DFT results

HSE06 ΔSCF on r2SCAN+rVV10 geometries gives a C atom (in a molecule with no bond to the surface; bonded to H and 2 C; one of 2 alike) of intact adsorbed pyrrole on a-SiO2 (4.1 OH/nm²) (θ = 0.69 nm⁻²) (remark: not checked against measurements; one small patch, and a learned potential made the glass; the surface is metastable, as it has a lower form) a core-level C 1s binding-energy shift (relative to C bonded to H and 2 C in gaseous pyrrole) of 0.14 eV.